Simulation summary

| Formula | Symmetry | Case | lab value | Method | Result |
|---|---|---|---|---|---|
| MoTa12O33 | C2 | - | - | a switching path (energies and Berry phases in r2SCAN) | theoretical polarization switching field 139.1 MV/cm |
| Pt2Ru4Zr3Hf2 | I4/mmm | - | - | DFT-r2SCAN | density ρ 12.45 g/cm3; energy relative to the most stable decomposition products 43 meV per atom; cohesive energy of the solid 6.88 eV atom⁻¹; DOS(EF) 0.30 per eV per atom |
| strontium dinitrate(110) | Pa-3 | - | - | DFT-PBEsol | surface energy γ 0.2 J/m² |
| Be3Ag4Li2Ge3S12 | Pc | Ga atom occupying a Ge lattice site | - | r2SCAN, against HSE06's band edges | dopant acceptor level above the VBM 0.75 eV; distance of the deepest charge transition level from the closer band edge 0.75 eV |
| TaZrN | P3m1 | - | - | DFT-r2SCAN | formation enthalpy -1.2 eV atom⁻¹ |
| PtCo | I41/amd | - | PtCo (tetragonal, P4/mmm): saturation moment per atom = 1.18 μB | DFT-r2SCAN | net spin moment 1.2 Bohr magnetons per atom |
| PdRa2O3(001) | Immm | - | - | r2SCAN+rVV10 | ionization potential (IP) 2.1 eV |
| Hf16PdZn15O48 | P1 | - | - | DFT-HSE06 | calculated energy band gap 2.8 eV |